Calculated properties

compound  space group  system  method  remark  specific surface energy [J m⁻²]
delta-Al3Ni2  P-3m1  (10-10) face, 10.5 Å film  DFT-PBE  -  2.2
InAuSb2  P3m1  (11-20) face, 8.6 Å film  DFT-PBEsol  -  0.2
ZrTiO4  P21212  (001) surface, 11.4 Å film  PET-OMAD-S (machine-learned potential)  -  2.4
In2GaN3  P3m1  (11-20) surface, 6.8 Å film  DFT-PBEsol  -  1.4
Ta3Ge5Si  C2  (001) face, 13.5 Å film  DFT-PBE  -  1.7
hcp technetium  -  (10-10) face, 4.7 Å film  DFT-PBEsol  -  2.9
Ge2BiSbTe5  Cm  (010) face, 12.3 Å film  DFT-PBE  -  0.1
CoPtGeSi  Pmc21  (010) face, 12.1 Å film  DFT-r2SCAN  -  1.9
CoCrSi2  P21  (001) surface, 4.6 Å film  DFT-PBE  -  2.1
IrAl3  R-3m  (11-20) face, 4.3 Å film  DFT-r2SCAN  -  1.6
lanthanum yttrium oxide  P3m1  (11-20) face, 5.7 Å film  DFT-PBE  -  1.1
Sc2GaN3  I4/mmm  (110) face, 4.4 Å film  DFT-PBEsol  -  1.1
Ga2AlNAs2  Imm2  (010) surface, 5.7 Å film  MACE-MPA-0 (machine-learned potential)  -  0.5
lanthanum dodecaboride  Fm-3m  (001) face, 7.6 Å film  PBE+D3  -  3.7
VMoN2  P63/mmc  (11-20) face, 5.6 Å film  DFT-PBE  doubtful: it includes the strain energy of another functional's geometry  2.6
BaMn2P2  I4/mmm  (101) face, 7.3 Å film  DFT-PBE  -  1.1